With r2SCAN meta-GGA, we obtain for tetragonal MoGeSi [No. 139] an energy of formation of -0.08 eV/atom. With r2SCAN meta-GGA, we obtain for NaHoTi2O6 [Pm] an energy of formation of -3.34 eV/atom. Calculations on hexagonal LiMgIn [No. 194] with DFT (PBEsol) yield a net moment of 0.00 μB/atom. Calculations on Pd4Pt5In2Sn [P4/mmm] with r2SCAN meta-GGA yield a net moment of 0.00 μB/atom.